{"formula": "F₃FrHg", "sg": "Pm-3m", "xc": "r2SCAN meta-GGA", "principal component of the electric field gradient at the francium site [×10²¹ V/m²]": 0.00, "principal component of the electric field gradient at the mercury site [×10²¹ V/m²]": 0.00, "principal component of the electric field gradient at the fluorine site [×10²¹ V/m²]": 12.3, "electric field gradient asymmetry η at the fluorine nucleus": 0.00}